First-principles data

We ran RPBE//rev-vdW-DF2 on atomic N adsorbed on Mo(321) precovered with 14.4 NH per nm² (1.11 nm² cell) (remark: the same calculation in rev-vdW-DF2 missed its lab check on clean surfaces; the layer rearranges into a higher form than its reference, and a lower one may exist; the search may have missed a lower arrangement of the layer) and found that its ΔE_form (ref. NH3(g) and H2(g)) is 0.12 eV and its coverage-induced change in adsorption energy from the clean surface (positive if weaker) is 0.62 eV. We ran DD-RSH-CAM on the N interstitial in ordered AlSb0.75As0.25 (P-43m) (atomically ordered alloy) (remark: a lower state may be missing; this method missed its lab check on levels) and found that its zero-phonon line (ZPL) for hole capture at q = -1 is 0.93 eV, its reorganization energy for hole capture by the q = -1 defect is 0.25 eV, its average vibrational quantum for hole capture by a center of charge -1 is 37 meV, its classical nonradiative hole-trapping barrier (defect charge -1 before capture) is 0.48 eV, its luminescence band maximum for radiative capture of a hole by the defect with charge -1 is 0.68 eV and its FWHM at room temperature of the luminescence from hole capture by a centre of charge -1 is 0.29 eV. When gaseous MnMe(CO)3 (name: tricarbonyl(methyl)manganese) is calculated with CCSD(T)//ωB97X-D3(BJ) (remark: not checked against measurements; a ground state's spin is unsure; spin-contaminated), the EA_vert is 1.27 eV and the adiabatic EA is 1.72 eV. When the Si-Ti pair (Si_{C}–Ti_{Si}) in 4H-SiC (P63mc) (4H polytype, charge -1, spin 1/2, on the quasi-cubic site of C and the quasi-cubic site of Si, about Cs symmetry, nucleus: Ti with 4 C at 1.98 to 2.36 Å and 3 Si at 2.35 to 2.64 Å, part of the defect and with the most spin) is calculated with r2SCAN on HSE06 geometries (remark: not checked against measurements; a mean over unlike nuclei or directions), the ⁴⁷Ti quadrupolar coupling constant is -9.30 MHz. When zinc blende GaN co-doped with 25% Sr and 25% Ge on the cation sites (0 GPa, Ga24Sr12Ge12N48 quasirandom supercell, single configuration) is calculated with r2SCAN+rVV10, the volume/cation is 26.61 Å³. We ran DD-PBE0 on HSE06 geometries on the As-S pair (As_{Si}–S_{Si}) in diamond cubic Si (Fd-3m) (charge 0, spin 1/2, about Cs symmetry, nucleus: Si with 4 Si at 2.35 to 2.36 Å, 3.84 Å from the atom with the most spin, mean of 2 alike) (remark: the cell is far too small for this state; the isotropic part lacks core polarization) and found that its ²⁹Si Fermi contact term is -18.1 MHz and its b(²⁹Si) (A∥ = a + 2b) is -0.62 MHz. We ran r2SCAN ΔSCF on r2SCAN+rVV10 geometries on a C atom (in CH3; bonded to 3 H, and to 3 W of the surface) of the adsorbed product of the step GaMe3 → GaMe2* + Me* on clean (110) surface of tungsten (adsorbate coverage of 0.88 per nm²) (remark: its lab check passed, but had no case like this; the product may have lower forms) and found that its C 1s binding energy (referenced to the Fermi level, calibrated to one measured line) is 284.44 eV. When the band of the bend of OH bonded to two Hf (mixed with the Hf-O stretch of OH bonded to Hf; the 5th highest in wavenumber of 7 such; one mode per cell) at the reacting site before the step O-H* + O-Hf(OH)3* → (O)2Hf(OH)2* + H2O (earlier: HfCl4 binds at O-H and loses Cl as HCl, then H2O replaces the grafted group's Cl with OH, releasing HCl (three times)) on hydroxylated monoclinic HfO2(-111), with 2.3 terminal OH and 2.3 bridging OH per nm² (1.3 nm² cell) is calculated with DFT-PBEsol (remark: not checked against measurements), the infrared band strength per cell for out-of-plane polarisation is 160 km/mol. When an O atom (bonded to 2 In and 2 Zn; 3.28 Å from the defect) at an O vacancy with one H 2.5 Å away (charge -1; as H on metal; the missing O was bonded to 1 In and 3 Zn; the metals nearest to the vacant site are Zn at 1.5 Å, Zn at 1.7 Å, In at 2.1 Å, Zn at 2.1 Å and Zn at 3.1 Å) in amorphous In-Zn oxide (In:Zn = 1:3) is calculated with DFT (r2SCAN) (remark: such values missed their lab check; a learned potential made the glass; it may ionize in a larger cell; metals trap two of the electrons, and in HSE06 such forms are almost never as stable as charge +1), the ¹⁷O NMR quadrupolar coupling parameter C_Q is -3.13 MHz and the η (EFG) is 0.48. When a Pb substitutional on Si in beta-Si3N4 (charge-neutral) is calculated with hybrid DFT (HSE06) (remark: its small supercell probably lowers the symmetry), the on-site IFC of Pb (softest axis) is 24.4 eV/Å², the intermediate principal on-site spring constant k_mid of lead is 28.8 eV/Å² and the largest eigenvalue of the on-site force-constant matrix of Pb is 34.5 eV/Å². When Ti on Zr's site in monoclinic ZrO2 (P21/c) (net spin 2 μB at charge +2 and 1 μB at charge +1) is calculated with HISS (remark: the same atoms are lower as another defect; the host also self-traps holes; from an extrapolated curve; such barriers missed their lab check, and real ones can be far lower), the classical hole trapping barrier from configuration-coordinate potential energy curves, defect charge +1 before capture is 0.07 eV and the nonradiative hole capture barrier in the Marcus approximation, charge state +1 before capture is 0.07 eV. When the Cd-P pair (Cd_{Ga}–P_{N}) in wurtzite GaN (lowest formation energy configuration for each q) is calculated with hybrid DFT (HSE06) (remark: the pair may not be bound; not checked against measurements), the lowest eigenvalue of the elastic dipole tensor in charge state -1, with the Fermi level at the VBM (positive for lattice expansion) is 26.6 eV, the P2 (principal elastic dipole components ordered P1 ≤ P2 ≤ P3, positive = expansive), q = -1, EF = E_VBM is 28.3 eV and the largest principal value of the elastic dipole tensor in charge state -1 with the Fermi level at the VBM (positive for lattice expansion) is 28.3 eV. We ran HSE06 ΔSCF on an O atom (bonded to 3 Al at 1.76 to 1.82 Å; 2.6 Å from the defect's centre; 2.9 Å into the amorphous Al2O3 from the interface) at an O vacancy (charge 0; 5.2 Å into the amorphous Al2O3 from the interface) in a stack of amorphous Al2O3 on an amorphous SiO2 substrate (remark: atoms' shifts narrowly missed their lab check; one small model of the interface) and found that its O 1s XPS peak shift toward higher binding energy from the average position inside the amorphous Al2O3 before the defect is introduced is 0.64 eV. We ran HSE06 on r2SCAN geometries on a Ga atom (bonded to 5 O; 3.52 Å from the defect) at interstitial H (charge -1; as H on metal; nearest metals Ga at 1.6 Å, Ga at 2.3 Å, Ga at 3.0 Å, Ga at 3.1 Å and Ga at 3.2 Å) in Ga2O3 in the amorphous state (remark: such values missed their lab check; a learned potential made the glass; usually not the lowest form at this charge) and found that its C_Q (e²qQ/h) of ⁷¹Ga is -25.7 MHz. When an O atom (bonded to 2 In and 1 Ga; 2.84 Å from the defect) at an O vacancy holding one H (charge -1; as H on metal; the missing O was bonded to 4 In; nearest metals In at 2.0 Å, In at 2.1 Å, In at 2.3 Å, In at 2.4 Å and In at 3.8 Å) in In-Ga-O in the amorphous phase (In:Ga at. ratio 1:1) is calculated with DFT (r2SCAN) (remark: such values missed their lab check; a learned potential made the glass; it may ionize in a larger cell; metals trap two of the electrons, and in HSE06 such forms are almost never as stable as charge +1), the ¹⁷O NMR quadrupolar coupling parameter C_Q is 5.01 MHz and the η (EFG) is 0.09. We ran DFT (r2SCAN) on the In-In pair (In_{Sn}–In_{Sn}) in rutile SnO2 (lowest formation energy configuration for each q) (remark: the pair may not be bound; not checked against measurements) and found that its relaxation volume of the defect with charge -2, electron chemical potential at the VBM is 10.1 Å³, its ΔV_rel (q = -2, EF = EC) is -7.1 Å³, its dE_f/dε_∥ ((001) biaxial strain, tension positive, charge state -2, EF = E_VBM) is -146 meV/% and its first derivative of the defect formation energy with respect to tensile strain, [100] uniaxial stress, q = -2, Fermi level pinned at the top of the valence band is -29 meV/%.